RPBE-D3//r²SCAN+rVV10 run on SiCl4 on unpassivated Si(111) (2×2) with adatoms and rest atoms, coverage 0.65 per nm², reacted: split into SiCl3 (on Si) and Cl (on Si), 1 Si-Cl bond opened (remark: the same calculation in r2SCAN+rVV10 missed its lab check; other products may be lower) finished: reactive adsorption energy from the gas (negative if exothermic) = -2.15 eV
HSE06-D3//r²SCAN+rVV10 run on SiH2 adsorbed on α-cristobalite SiO2(101) with 2.4 OSiMe3 and 2.4 OH per nm², coverage 0.61 per nm², reacted: SiCH5 (with CH3 from the surface, on Si) (remark: not checked against measurements; one of several forms of this termination; other products may be lower) finished: reactive adsorption energy from the gas (negative if exothermic) = -2.71 eV